PBEsol+U run on Zn2SiO5 (#8), Cu_Zn defect, 1 in 8 finished: total spin moment ms of the cell = 1 μB, maximum local spin moment = 0.636 μB
PBEsol run on Fe2CoNi4(110) (#139), 8.7 Å film finished: net magnetic moment μ = 1.36 Bohr magnetons per atom